Simulation summary

Crystal; System; Method; Remark; E_c − E(+2/0), lowest-energy site for each charge state [eV]
O vacancy in amorphous In–Zn–O with a cation ratio In:Zn of 1:2; S4 (156-atom structural model); DD-PBE0; "a learned potential made the glass; not checked against measurements"; -0.24